DFT results

When the gas-phase dissociation AlH2(nBu) → AlH(nBu) + H is calculated with ωB97M-V//ωB97X-D3(BJ) (remark: not checked against measurements), the bond dissociation energy at 0 K is 3.69 eV.
We ran PBE0-D3(BJ)//ωB97X-D3(BJ) on the gas-phase dissociation IrFCl2 → IrCl2 + F (remark: not checked against measurements) and found that its bond dissociation energy at 0 K is 3.21 eV.
When the reaction chain-C6* → 2 CCC* on Al/Ir-terminated IrAl(110) (chain-C6: a chain of bare carbon atoms) is calculated with optB88-vdW//rev-vdW-DF2 (remark: not checked against measurements), the energy change of the surface reaction, each species adsorbed on its own is 0.85 eV.
When the gas-phase dissociative electron attachment e⁻ + SiClBr2I → SiClBrI⁻ + Br is calculated with ωB97M-V//ωB97X-D3(BJ) (remark: not checked against measurements), the thermochemical threshold Eth(0 K) is 0.52 eV.
When an ordered monolayer of the amine C10H6F17N (R-NH2 → RNH2*, R = 1H,1H,2H,2H-perfluorodecyl) on unfunctionalized Cu₂O(111) (packing density 1.61 molecules/nm², 1 per supercell) is calculated with BEEF-vdW on rev-vdW-DF2 geometries (remark: not checked against measurements; a non-stoichiometric surface may be more stable; includes a rearrangement of the surface; the reference surface relaxed to a lower form), the monolayer formation energy per molecule from the uncoated substrate and the vapor (negative values favorable) is -2.19 eV.
We ran r2SCAN+rVV10//rev-vdW-DF2 on the reaction Al(hfac)(CH3)* → Al(hfac)* + CH3* on Rh(111) (hfac: hexafluoroacetylacetonate) (remark: the same calculation in rev-vdW-DF2 missed its lab check; the slab's lower magnetic state isn't used) and found that its barrier height from the adsorbed reactant to the transition state is 0.70 eV.
When adsorbed cyclo[C(CH(CH₃)₂)CH₂CH₂C(CH₃)CHCH] on the Ru(10-15) surface is calculated with detailed balance with unit sticking on RPBE//rev-vdW-DF2 (remark: the same calculation in rev-vdW-DF2 missed its lab check on binding energies), the log10(kd/s⁻¹) for desorption at 200 °C is 7.4, the log10(kd/s⁻¹) for desorption at 300 °C is 9.5 and the log10(kd/s⁻¹) for desorption at 400 °C is 10.9.
When tetrakis(dimethylamido)hafnium adsorbed on a full inhibitor layer of 3-hexyne (bound by hexyne → C6H9* + ½ H2; 2.8 per nm²) on bare TiN(100) (1.78 nm² cell) is calculated with transition-state theory on r2SCAN+rVV10 (remark: not checked against measurements; its electronic state is in doubt; with estimated vibrations), the base-10 logarithm of the rate constant for desorption of the intact molecule in s⁻¹ at 150 °C is 11.8.
When the reaction SiCH3* → CH3* + Si* on Si-terminated tetragonal MoSi2(112) is calculated with rev-vdW-DF2, the dTS(C-Si), breaking bond is 2.12 Å, the imaginary frequency of the transition state (magnitude, rigid slab) is 176 cm⁻¹, the Bader charge on the adsorbate in the transition state (net) is -0.14 e and the zero-point vibrational energy correction to the forward reaction barrier is -0.05 eV.
When an inhibitor layer of aniline (bound by aniline + OH* → C6H6N* + H2O) on amorphous MoO₃ surface bearing 4.1 OH groups per square nanometer, a model of the native oxide on Mo metal (1.46 nm² of surface per supercell) is calculated with optB88-vdW//r2SCAN+rVV10 (remark: r2SCAN+rVV10 missed its lab check on layers' densities and losses; one patch of a glass that a learned potential made; this layer may not form), the reaction energy per newly adsorbed molecule as the surface density rises from 0 to 0.7 molecules/nm² is -0.19 eV, the reaction energy per newly adsorbed molecule as the surface density rises from 0.7 to 1.4 molecules/nm² is 0.03 eV, the reaction energy per newly adsorbed molecule as the surface density rises from 1.4 to 2 molecules/nm² is -0.15 eV, the reaction energy per newly adsorbed molecule as the surface density rises from 2 to 2.7 molecules/nm² is -0.09 eV and the reaction energy per newly adsorbed molecule as the surface density rises from 2.7 to 3.4 molecules/nm² is 0.53 eV.
We ran LAK on r2SCAN geometries on an In atom (bonded to 4 O at 2.00 to 2.14 Å) in low-density a-InGaZnO₄ model with ρ = 5.24 g·cm⁻³ (sample 7, generated by quenching, no defect introduced) (remark: such values missed their lab check, which had only other elements; a learned potential made the glass) and found that its C_Q(¹¹⁵In) is 283 MHz.
We ran scalar-relativistic ωB97M-V on a free pair of neutral vanadium and platinum atoms (ΔE = E_pair − ΣE_atom, lowest electronic state identified) (remark: not checked against measurements; lacks spin-orbit coupling, which matters here) and found that its interaction potential at an internuclear distance of 1.6 Å is 3.832 eV, its interaction potential at an internuclear distance of 1.8 Å is -0.983 eV and its interaction potential at an internuclear distance of 2 Å is -2.675 eV.
When a free pair of neutral phosphorus and indium atoms (most stable electronic state found) is calculated with scalar-relativistic r2SCAN, the energy of the HOMO with the atoms 1.2 Å apart is -6.87 eV, the energy of the HOMO with the atoms 1.3 Å apart is -6.68 eV, the energy of the HOMO with the atoms 1.4 Å apart is -6.50 eV, the energy of the HOMO with the atoms 1.5 Å apart is -6.31 eV, the energy of the HOMO with the atoms 1.6 Å apart is -6.12 eV and the energy of the HOMO with the atoms 1.8 Å apart is -5.75 eV.
We ran r2SCAN on HSE06 geometries on the point defect Geᵢ in Ge-I (at the measured lattice, charge +1, spin 1/2, about Cs symmetry, nucleus: Ge with 4 Ge at 2.43 to 2.50 Å, 3.63 Å from the atom with the most spin) (remark: this charge is never the stable one; the isotropic part lacks core polarization) and found that its ⁷³Ge Fermi contact hyperfine interaction is -25.9 MHz and its ⁷³Ge dipolar hyperfine constant T (A∥ = a_iso + 2T) is -3.56 MHz.
We ran r2SCAN+rVV10 on Pca21-phase HfO₂ doped with 12.5% Gd and 6.25% Ge (cation-site basis) and containing 3.12% compensating O vacancies (O-site basis) (mechanically free, single Hf₂₆Gd₄Ge₂O₆₂ SQS, monodomain, long axis as 1, polarization as 3, sign of P taken from the fluorite reference) (remark: not checked against measurements) and found that its piezoelectric constant e33 is -0.70 C/m2, its piezoelectric constant e31 is -0.22 C/m2, its piezoelectric constant e32 is -0.74 C/m2, its piezoelectric constant e15 is 0.25 C/m2 and its piezoelectric constant e24 is 0.95 C/m2.
When a freestanding HfO₂ membrane with (011) faces and 8 cation layers, derived from the polar oIII polymorph (Pca2_1) (polarization along c, HF adsorbed on both sides, 3 per side per 37 Å² surface cell) is calculated with r2SCAN+rVV10 (remark: not checked against measurements), the interlayer separation Δz between cation planes 7 and 8 (plane 1 at the positive polar surface) is 1.743 Å.
We ran rev-vdW-DF2 on the reaction Ni(CH2CHCH2)(Cp)* → Ni(cyclo[CCHCHCHCH])(CH2CHCH2)* + H* on Si-terminated NiSi2(111) precovered with 5.2 I per nm² (1.15 nm² cell) (remark: the surface itself rearranges; DFT didn't follow the whole path) and found that its dTS(C-H), breaking bond is 1.63 Å, its imaginary frequency of the transition state (magnitude, rigid slab) is 1163 cm⁻¹, its Bader charge on the adsorbate in the transition state (net) is -1.54 e and its zero-point vibrational energy correction to the forward reaction barrier is -0.22 eV.
When gaseous RhCl2(OH)⁻ (doublet, anion of: dichloro(hydroxo)rhodium) is calculated with ωB97X-D3(BJ), the Hirshfeld charge of the rhodium atom is 0.22 e, the minimum Hirshfeld charge on a single Cl atom is -0.47 e, the most positive stockholder (Hirshfeld) charge of any Cl atom is -0.41 e, the q_Hirshfeld(OH) is -0.34 e, the Rh Hirshfeld spin population is 0.83 and the lowest Hirshfeld spin population among the chlorine atoms is -0.01.
We ran scalar-relativistic r2SCAN on a free pair of neutral magnesium and scandium atoms (positive sign corresponds to δ+ on Sc, lowest electronic state obtained) and found that its dipole moment at R = 1.6 Å is 2.05 D, its dipole moment at R = 1.8 Å is 1.42 D, its dipole moment at R = 2 Å is 0.80 D, its dipole moment at R = 2.2 Å is 0.74 D, its dipole moment at R = 2.4 Å is 0.94 D and its dipole moment at R = 2.6 Å is 1.13 D.
When an O atom (neighbours Ga at 1.86 Å (which has 4 O), Zn at 1.93 Å (4 O), In at 2.08 Å (4 O); 2.6 Å from the defect) at interstitial H (charge -1; as H on metal; nearest metals Zn at 1.7 Å, In at 1.9 Å, Ga at 2.9 Å, Zn at 3.4 Å and Zn at 3.5 Å) in a-InGaZnO (In:Ga:Zn = 1:1:2) is calculated with r2SCAN ΔSCF (remark: not checked against measurements; a learned potential made the glass; usually not the lowest form at this charge; without the cell's charged background, about 0.2 eV higher per unit of positive charge), the O 1s core-level binding energy shift relative to the O average in the defect-free film is -0.02 eV.
We ran transition-state theory with Eckart tunneling on PW6B95-D3(BJ)//ωB97X-D3(BJ) on the gas-phase ligand exchange MoCl5 + SiH2I2 → MoCl4I + SiH2ClI (remark: not checked against measurements) and found that its decadic logarithm of the reaction rate constant in cm³ per molecule per second at 100 °C in the high-pressure limit is -22.6, its decadic logarithm of the reaction rate constant in cm³ per molecule per second at 200 °C in the high-pressure limit is -21.2, its decadic logarithm of the reaction rate constant in cm³ per molecule per second at 300 °C in the high-pressure limit is -20.3 and its decadic logarithm of the reaction rate constant in cm³ per molecule per second at 400 °C in the high-pressure limit is -19.6.
We ran optB88-vdW//r2SCAN+rVV10 on the reaction Ru(tmm)(CO)3 → Ru(tmm)(CO)2* + CO* (Ru(tmm)(CO)3 = tricarbonyl(trimethylenemethane)ruthenium) at a full inhibitor layer of 1,3-dimethylimidazol-2-ylidene (bound by IMe → C5H7N2* + ½ H2; 3.4 per nm²), less one molecule per cell, on bare Cu(111) (1.48 nm² cell) (remark: not checked against measurements; the inhibitors move aside, over an unknown barrier) and found that its energy of the transition state with respect to the separated reactants is 0.87 eV, its activation energy from the adsorbed state is 1.55 eV, its ΔETS = ETS(with inhibitor) − ETS(without inhibitor), best site on each surface is 0.91 eV and its adsorbed-product state energy with respect to the isolated reactants is 0.16 eV.
We ran r2SCAN on a nearest-neighbor Si_Zr–Hᵢ pair in m-ZrO₂ (defect charge of -1) (remark: such values missed their lab check) and found that its initial-state O 1s core-level binding-energy shift relative to the perfect crystal (single atom 2.0 Å from the defect center, lower value of the 2 inequivalent sites at that distance) is 0.38 eV, its initial-state O 1s core-level binding energy shift relative to the pristine crystal for an atom 2.0 Å from the defect center (higher value of 2 inequivalent site types at that distance) is 0.44 eV, its O 1s initial-state CLS (binding-energy scale, perfect-crystal reference) of one atom at a distance of 2.1 Å from the defect centre is 0.45 eV, its oxygen 1s initial-state chemical shift in binding energy, referenced to the perfect lattice and averaged over the 2 atoms in the lower-valued of 2 distinct sets lying 2.5 Å from the centre of the defect is -0.74 eV, its initial-state O 1s core-level binding energy shift relative to the pristine crystal for an atom 2.5 Å from the defect center (higher value of 2 inequivalent site types at that distance) is -0.63 eV and its O 1s initial-state CLS (binding-energy scale, perfect-crystal reference) of one atom at a distance of 2.6 Å from the defect centre is -0.72 eV.
We ran HSE06 on V_N near the Si₃N₄/GaN interface on the polar faces of GaN (Si₃N₄/GaN interface #2 (N-polar, (000-1)), 4.0 Å on the amorphous Si₃N₄ side, bonded to 3 Si) (remark: one site in one model; the defect moves or rebonds away from this site; this method missed its lab check; includes rebonding) and found that its ΔQ (+1/-1) is 5.8 amu^½ Å.